Computed values

Formula; Space group; Theory; Result
trigonal BiPtLaO6; P312, No. 149; LDA; "modulus of rigidity (Hill average) 49.72 GPa; Hill-averaged Young's modulus 133.5 GPa; elastic constant C11 237.6 GPa; elastic constant C12 134.6 GPa; elastic constant C13 110.7 GPa"
tetragonal Ga2Cd3MgCa6; I4mm, No. 107; SevenNet-0 (machine-learned potential); "modulus of rigidity (Hill average) 12.60 GPa; Hill-averaged Young's modulus 33.32 GPa; elastic constant C11 50.92 GPa; elastic constant C12 18.33 GPa; elastic constant C13 25.23 GPa; elastic constant C33 41.45 GPa"
triclinic MgLi2SiSe3S; P1, No. 1; PET-OMAD-S (machine-learned potential); "modulus of rigidity (Hill average) 14.05 GPa; Hill-averaged Young's modulus 37.34 GPa; ν (Hill average) 0.329; longitudinal sound velocity vl (polycrystalline) 4.218 km/s; vt (polycrystal) 2.130 km/s; ΘD (elastic) 252.0 K"
hexagonal ZnCsP; P6_3/mmc, No. 194; PET-OMat-S+D3(BJ) (machine-learned potential); "modulus of rigidity (Hill average) 21.69 GPa; Hill-averaged Young's modulus 54.46 GPa; elastic constant C11 92.85 GPa; elastic constant C12 30.65 GPa; elastic constant C13 9.56 GPa; elastic constant C33 61.89 GPa"
tetragonal AlBaSiF; P4/nmm, No. 129; HSE06; "modulus of rigidity (Hill average) 29.12 GPa; Hill-averaged Young's modulus 73.86 GPa; elastic constant C11 95.56 GPa; elastic constant C12 39.32 GPa; elastic constant C13 34.61 GPa; elastic constant C33 74.51 GPa"
orthorhombic Au8TaZr; Cmmm, No. 65; PET-OMAD-S (machine-learned potential); "modulus of rigidity (Hill average) 29.02 GPa; Hill-averaged Young's modulus 82.10 GPa; ν (Hill average) 0.415; longitudinal sound velocity vl (polycrystalline) 3.358 km/s; vt (polycrystal) 1.281 km/s; ΘD (elastic) 167.1 K"
Zn2GeSiSbAs3; P1; PBEsol; "modulus of rigidity (Hill average) 38.29 GPa; Hill-averaged Young's modulus 96.33 GPa; largest normal-mode wavenumber at the simulation cell's Brillouin-zone center 371.9 cm-1; E_mix (ref. Zn2GeSiAs4 and Zn2GeSiSb4, both I-4) 15.60 meV atom⁻¹; ν (Hill average) 0.258; longitudinal sound velocity vl (polycrystalline) 4.760 km/s"
GaAlBAs3; C2221; PET-MAD-S 1.6 (machine-learned potential); "modulus of rigidity (Hill average) 60.07 GPa; Hill-averaged Young's modulus 145.2 GPa; ν (Hill average) 0.208; empirically estimated Vickers hardness 9.070 GPa; longitudinal sound velocity vl (polycrystalline) 5.855 km/s; vt (polycrystal) 3.553 km/s"
monoclinic Zn3NCl2I; Pm, No. 6; MACE-MPA-0+D3(BJ) (machine-learned potential); "modulus of rigidity (Hill average) 15.56 GPa; Hill-averaged Young's modulus 40.46 GPa; ν (Hill average) 0.300; longitudinal sound velocity vl (polycrystalline) 3.492 km/s; vt (polycrystal) 1.866 km/s; ΘD (elastic) 222.6 K"
Pb3Hf2ZrO9; P3m1; MACE-MPA-0 (machine-learned potential); "modulus of rigidity (Hill average) 60.37 GPa; Hill-averaged Young's modulus 156.8 GPa; elastic constant C11 238.1 GPa; elastic constant C12 97.44 GPa; elastic constant C13 80.20 GPa; elastic constant C33 189.0 GPa"
monoclinic ordered In0.5Al1.5O3; Cm, No. 8; SevenNet-0 (machine-learned potential); "modulus of rigidity (Hill average) 67.31 GPa; Hill-averaged Young's modulus 176.3 GPa; ν (Hill average) 0.310; longitudinal sound velocity vl (polycrystalline) 7.402 km/s; vt (polycrystal) 3.887 km/s; ΘD (elastic) 584.2 K"
monoclinic InLuK2O4; P2/m, No. 10; PBEsol; "modulus of rigidity (Hill average) 53.55 GPa; Hill-averaged Young's modulus 134.9 GPa; ν (Hill average) 0.260; longitudinal sound velocity vl (polycrystalline) 5.204 km/s; vt (polycrystal) 2.964 km/s"
tetragonal PdFeScZr; I4/mmm, No. 139; PET-OMat-S (machine-learned potential); "modulus of rigidity (Hill average) 44.97 GPa; Hill-averaged Young's modulus 120.1 GPa; largest normal-mode wavenumber at the simulation cell's Brillouin-zone center 259.6 cm-1; E_mix (ref. Zr2FePd and Sc2FePd, both P4/mmm) -21.14 meV atom⁻¹; ν (Hill average) 0.335; longitudinal sound velocity vl (polycrystalline) 4.980 km/s"
monoclinic Al7Ti; P2/m, No. 10; PET-OMAD-S (machine-learned potential); "modulus of rigidity (Hill average) 48.01 GPa; Hill-averaged Young's modulus 122.1 GPa; ν (Hill average) 0.272; longitudinal sound velocity vl (polycrystalline) 7.064 km/s; vt (polycrystal) 3.955 km/s; ΘD (elastic) 520.0 K"
tetragonal ZnCuTi; P4mm, No. 99; PET-OMat-S (machine-learned potential); "modulus of rigidity (Hill average) 31.83 GPa; Hill-averaged Young's modulus 86.63 GPa; elastic constant C11 112.2 GPa; elastic constant C12 98.99 GPa; elastic constant C13 95.52 GPa; elastic constant C33 132.3 GPa"
rhombohedral Al2CO; R-3m, No. 166; PET-OMAD-S+D3(BJ) (machine-learned potential); "modulus of rigidity (Hill average) 132.5 GPa; Hill-averaged Young's modulus 325.5 GPa; elastic constant C11 399.8 GPa; elastic constant C12 107.2 GPa; elastic constant C13 90.06 GPa; elastic constant C33 425.4 GPa"
Mn2P; I4/mcm; PET-OMat-S (machine-learned potential); "modulus of rigidity (Hill average) 72.61 GPa; Hill-averaged Young's modulus 182.2 GPa; elastic constant C11 250.8 GPa; elastic constant C12 83.09 GPa; elastic constant C13 80.54 GPa; elastic constant C33 154.6 GPa"
monoclinic AuPS2; Pm, No. 6; BEEF-vdW; "modulus of rigidity (Hill average) 10.76 GPa; Hill-averaged Young's modulus 26.73 GPa; ν (Hill average) 0.242"
hexagonal NbB4; P6_3/mmc, No. 194; SevenNet-l3i5 (machine-learned potential); "modulus of rigidity (Hill average) 127.2 GPa; Hill-averaged Young's modulus 326.9 GPa; elastic constant C11 382.4 GPa; elastic constant C12 110.0 GPa; elastic constant C13 164.5 GPa; elastic constant C33 793.0 GPa"
Ti2GaGe3; Amm2; PET-OMAD-S (machine-learned potential); "modulus of rigidity (Hill average) 76.56 GPa; Hill-averaged Young's modulus 187.4 GPa; ν (Hill average) 0.224; longitudinal sound velocity vl (polycrystalline) 5.615 km/s; vt (polycrystal) 3.348 km/s; ΘD (elastic) 442.2 K"
orthorhombic Be3SO2; Cmc2_1, No. 36; SevenNet-l3i5 (machine-learned potential); "modulus of rigidity (Hill average) 87.68 GPa; Hill-averaged Young's modulus 218.2 GPa; largest normal-mode wavenumber at the simulation cell's Brillouin-zone center 767.7 cm-1; E_mix (ref. BeO and BeS, both P63mc) 198.5 meV atom⁻¹; ν (Hill average) 0.244; longitudinal sound velocity vl (polycrystalline) 9.623 km/s"
tetragonal LiNaSeO4; I-4, No. 82; PBEsol; "modulus of rigidity (Hill average) 10.40 GPa; Hill-averaged Young's modulus 28.22 GPa; elastic constant C11 50.84 GPa; elastic constant C12 27.09 GPa; elastic constant C13 27.36 GPa"
MgHfO3; R-3; SevenNet-0 (machine-learned potential); "modulus of rigidity (Hill average) 68.42 GPa; Hill-averaged Young's modulus 177.5 GPa; elastic constant C11 263.3 GPa; elastic constant C12 121.1 GPa; elastic constant C13 87.06 GPa; elastic constant C33 211.6 GPa"
orthorhombic AlIn3P2Sb2; Pmm2, No. 25; SOGGA; "modulus of rigidity (Hill average) 26.33 GPa; Hill-averaged Young's modulus 68.64 GPa; ν (Hill average) 0.304; empirically estimated Vickers hardness 3.975 GPa; longitudinal sound velocity vl (polycrystalline) 4.315 km/s"